{"formula": "CdCrPt2", "sg": "P4/mmm", "case": "-2.4% uniaxial deformation along [110]", "xc": "PBEsol", "net magnetic moment μ [Bohr magnetons per atom]": 0.00}
{"formula": "Co4FeGa3", "sg": "P4/mmm", "xc": "LDA", "remark": "doubtful: it includes the strain energy of another functional's geometry", "formation energy [eV/atom]": -0.26}